Calculated properties

Mg2CuGaS4 (I-42m) | r²SCAN | calculated largest gap near EF: 2.055 eV | calculated energy of the lowest unoccupied state relative to the highest occupied state: 2.055 eV